Crystal & Space group & System & Method & Remark & Result \\
\hline
α-cristobalite SiO2(101) with 4.9 single silanols per nm² & - & etch step (*NH)(*O)2SiF + HF(g) + NH3(g) → (*NH)(*O)SiF2 + *OH + NH3(g) (HF breaking the Si-O back bond, with NH3 as the proton's relay; NH in place of one of the site's O neighbours), 1.63 nm² cell & RPBE//r²SCAN+rVV10 & r2SCAN+rVV10 missed its lab check on barriers; a barrierless path may exist; a better way to the gas may need less; a lower adsorbed state, with the proton already passed, may exist; the saddle may be that of another motion & largest forward energy span between any two states of the reaction profile, including desorption 1.44 eV \\
self-standing CeO$_{2}$(111) film of 5 cationic layers derived from the bulk Fm-3m fluorite structure & - & H$_{2}$O uptake: 5 per 51 Å² per face & r²SCAN on r²SCAN+rVV10 geometries & not checked against measurements; some molecules are loosely bound and turn easily; sensitive to the arrangement of H & absolute electrostatic potential energy difference between the vacuum regions on either side of the slab 0.00 eV \\
TiO$_{2}$ in the rutile structure with Ge occupying 1 of the Ti sites in 8 formula units & - & coherent (101) epilayer on SnO$_{2}$ substrate, SG P1, ideal rutile crystal axes, single domain, 0 K, const. strain & r²SCAN+rVV10 with PBEsol's Born charges and ε∞ & this method missed its lab check; the cell is polar, so this may be a frozen ferroelectric's response; undoped rutile TiO2 comes out much too soft & lowest principal static k-value 55.3; intermediate principal static dielectric constant 61.7; max. principal static k-value 87.6 \\
theta-Al$_{2}$O$_{3}$ & - & aluminum monovacancy, charge -1, spin 1, on the Al site with 4 O at a mean 1.77 Å, about C2h symmetry, nucleus: O with 4 Al at 1.80 to 2.05 Å, 2.62 Å from the atom with the most spin, mean of 4 alike & r²SCAN on HSE06 geometries & - & nuclear quadrupole coupling constant of ¹⁷O -0.91 MHz; N↑ − N↓ in the atom's Voronoi cell 0.035 electrons \\
diamond cubic Si & Fd-3m & Cu on Si's site, charge -1 & HSE06 & rough, as its electronic state depends on the k-points; the force constants are rough & radial force constant k$_{r}$ between Cu and each of its 4 nearest Si neighbours 5.3 eV/Å² \\
YNiGe & Pnma & r2SCAN-optimized geometry with lattice parameters b < a < c & PBEsol + Boltzmann transport with a constant mean free path & not checked against measurements & transverse orbital magnetoresistance Δρ/ρ at Bλ = 100 T nm (averaged over three axes) 2.3 %; transverse orbital magnetoresistance Δρ/ρ at Bλ = 1000 T nm (averaged over three axes) 49 %; relative resistivity change from orbital motion in a longitudinal magnetic field, averaged over three axes at Bℓ = 100 T nm 1.4 %; relative resistivity change from orbital motion in a longitudinal magnetic field, averaged over three axes at Bℓ = 1000 T nm 24 % \\
AlN(0001), with three F for every four top Al atoms & - & etch step *AlF + *N + HF(g) + H2O(g) → *AlF-F + *N-H + H2O(g) (HF splitting its H-F bond over AlF and N, with H2O as the proton's relay), initial N–Al bond lengths of 1.91, 1.93, 1.94 and 1.95 Å for one N at the site, 1.00 nm² cell & RPBE//r²SCAN+rVV10 & not checked against measurements; a better way to the gas may need less; other bonds change too; the polar slab has an unscreened field; the product isn't quite the equation's & E$_{des}$ of the gaseous product 1.94 eV \\
ruthenium (0001) surface with a quarter of its top-layer atoms replaced by titanium & - & - & PBEsol & the added element's arrangement is assumed & WF 4.9 eV \\
spinel CuZr$_{2}$S$_{4}$ & - & r²SCAN geometry & LAK + Boltzmann transport with a constant mean free path & the same calculation in r2SCAN missed its lab check & n$_{H}$(295 K) from the magnitude of the mean Hall coefficient 0.761 ×10²² cm⁻³; μ$_{Hall}$/ℓ (T = 295 K, MFP ℓ in nm) 3.70 cm2/V·s \\
amorphous InGaZnO4 & - & O atom (bonded to 2 In and 2 Ga at 1.85 to 2.43 Å), defect-free, quenched sample 6 & r2SCAN & such values missed their lab check; a learned potential made the glass & ¹⁷O quadrupole coupling constant (C_Q) 3.35 MHz; EFG asymmetry parameter η 0.83 \\
baddeleyite-type HfO$_{2}$ & - & arsenic on the oxygen site, Wyckoff position 4e, coordinated by 3 Hf and 1 O at an average distance of 2.19 Å & G0W0@r²SCAN + r²SCAN relaxation energies & a charge may not be stable; the host's gap may be too narrow; not converged with the cell's size; not checked against measurements & (3+/2+) charge transition level above the VBM 2.73 eV; (2+/+) charge transition level above the VBM 2.81 eV \\
(0001) graphite surface & - & one impact of a neutral 30 eV Ar atom, incident along the normal, on a line that passes 0.08 Å from C at the top and 1.36 Å from C at the top, slab at 0 K, at the moment of the greatest force on the projectile & PBEsol on r²SCAN geometries & not checked against measurements; one trajectory, not a mean & potential energy with respect to the substrate at rest and the projectile at infinite separation 14.45 eV \\
pristine Ru(0001) compared to a-SiO$_{2}$ with a surface OH density of 4.1 per nm² & - & initial uptake of (ethylcyclopentadienyl)(pyrrolyl)ruthenium after the inhibitor bis(dimethylamino)dimethylsilane (100 Pa; a layer with a one-molecule gap in each cell wherever it stays), 10 Pa precursor partial pressure & transition-state theory on rev-vdW-DF2//r²SCAN+rVV10 (no better than guessing on published processes) & this method missed its lab check on sticking probabilities; first steps on ideal surfaces, not a film's selectivity; one patch of a glass that a learned potential made; the limits are for a further step that takes 1 s or no time; the slab has a lower form; this approach missed its lab check on selectivity; uptake on Ru(0001) is rough; uptake on SiO2 is rough & lower bound on log10(r$_{uptake}$ on Ru(0001) / r$_{uptake}$ on SiO$_{2}$) at 150 °C 8.6; log10(uptake rate on Ru(0001) / uptake rate on SiO$_{2}$) at 150 °C, upper limit 13.7 \\
clean (100) facet of MgO & - & etch step COF2(g) → COF (on 1 Mg and 1 O) + F (on 2 Mg) (COF2 breaking its C-F bond), A$_{cell}$ = 1.41 nm² & RPBE//r²SCAN+rVV10 & not checked against measurements; a lower path may exist; the path starts from an adduct; the product is barely a minimum; the saddle covers only a later part of the step; the saddle covers only part of the step; the saddle may be that of another motion & energy barrier for the reverse reaction 0.02 eV \\
neutral Ni atom interacting with a neutral Pd atom in vacuum & - & lowest state found, impact parameter b = 0, vs. E$_{cm}$ & scalar-relativistic CCSD(T) & not checked against measurements & r$_{min}$(E = 1000 eV) 0.607 Å; r$_{min}$(E = 3000 eV) 0.4355 Å \\
TiN(100) (clean surface) & - & reaction BuSH → SH* + C4H9* (BuSH = butanethiol), supercell area 1.16 nm², p$_{gas}$ = 10 Pa & transition-state theory on optB88-vdW//r²SCAN+rVV10 & r2SCAN+rVV10 missed its lab check on sticking probabilities; the product can fall back, so it assumes a further step that takes 1 s; with estimated vibrations & base-10 logarithm of the per-site net rate in s⁻¹ at 150 °C, assuming no competing reactions 1.0; base-10 logarithm of the per-site net rate in s⁻¹ at 250 °C, assuming no competing reactions 0.2; base-10 logarithm of the per-site net rate in s⁻¹ at 350 °C, assuming no competing reactions -1.9; base-10 logarithm of the per-site net rate in s⁻¹ at 450 °C, assuming no competing reactions -3.5 \\
Si–N bond cleavage by H2O, aided by H$_{2}$PO$_{4}$⁻(aq), in the Si(NHSiH$_{3}$)$_{2}$F-NHSiH$_{3}$ cluster model of silicon nitride & - & explicit solvation by 3 further H2O, 1 mol dm⁻³ etchant, by an associative mechanism & ωB97M-V/SMD//B3LYP-D4 & this method missed its lab check & electronic energy of INT3 (adduct) relative to the separated reactants -66.5 kJ/mol; relative electronic energy of intermediate 4 (adduct, separated reactants = 0) -66.6 kJ/mol; relative electronic energy of TS4 (Si–N bond breaking, separated reactants set to zero) -48.5 kJ/mol; E$_{el}$(product complex) − E$_{el}$(separated reactants) -57.8 kJ/mol \\
gas-phase dissociative electron attachment e⁻ + AlH(OtBu) → AlH⁻ + OtBu & - & - & r²SCAN-D4//ωB97X-D3(BJ) & not checked against measurements & reaction threshold energy from thermochemistry at 0 K 3.24 eV \\
gas-phase protolysis Nb((CH3)3CN)(N(CH3)2)3 + HCOOH → Nb((CH3)3CN)(N(CH3)2)2(HCOO) + HN(CH3)2 & - & - & PW6B95-D3(BJ)//ωB97X-D3(BJ) & the same calculation in ωB97M-V missed its lab check on transition metals' reaction enthalpies & H(products) − H(reactants) at 298 K -86.5 kJ/mol \\
aqueous [AgI2]⁻ & - & linear, singlet & B3LYP-D4/C-PCM with no outer waters & - & highest ν$_{harm}$ 202 1/cm \\
gaseous CFBr2⁺ & - & singlet, cation of: dibromofluoromethyl radical & ωB97X-D3(BJ) & - & Hirshfeld charge of the carbon atom 0.20 e; Hirshfeld charge of the fluorine atom 0.08 e; partial charge per Br atom (Hirshfeld) 0.36 e \\
unmodified copper (111) & - & ordered monolayer of the carboxylic acid C12H24O2 (R-COOH → RCOO* + ½ H2, R = undecyl), surface density 4.55 molecules per nm², 1 in each cell & rev-vdW-DF2 & not checked against measurements & grafting energy per molecule from the vapour onto the ungrafted surface (favourable when negative) -1.46 eV; ΔE$_{rxn}$ per unit area (vs uncoated surface + gas, negative if exothermic) -6.7 eV/nm²; bare-substrate work function 5.06 eV \\
amorphous SiBCN with 8 at.% H (Si$_{28}$B$_{24}$N$_{54}$C$_{8}$H$_{10}$ model) & - & reaction B-C + NH3 → B-NH2 + H-C of one molecule with one B-C bond, for a single site chosen for its low-energy transition state, bond length 1.72 Å, the B under attack bound to 1 N and 2 C and the departing C to 4 B, B–C–B angles to the bond 87°, 109° and 119° & PBE0-D3(BJ) on r²SCAN+rVV10 geometries & the same calculation in r2SCAN+rVV10 missed its lab check on reaction energies; the glass is a bond-switching model; this glass's gap and easiest reactions may be those of defects & energy change on reaction, starting from the free gas and the gas-free glass (negative when favoured) -1.54 eV \\
reaction SiO(OH)(g) → SiO(g) + OH(g) & - & - & B2GP-PLYP-D3(BJ)//ωB97X-D3(BJ) & not checked against measurements & bond dissociation energy D_0 2.60 eV \\